Crystal	Functional	Remark	log10(k_f/s⁻¹) at 200 °C	log10(k_f/s⁻¹) at 300 °C	log10(k_f/s⁻¹) at 400 °C	log10 of the backward rate constant in site⁻¹ s⁻¹ at 300 °C and unit coverages
dissociation of adsorbed CH₃CH₂CHC into CH₃CHCHC* and H* on Si-terminated NbSi₂(101̄2)	harmonic transition-state theory on r2SCAN+rVV10//rev-vdW-DF2	the same calculation in rev-vdW-DF2 missed its lab check on barriers	3.0	4.7	5.9	1.4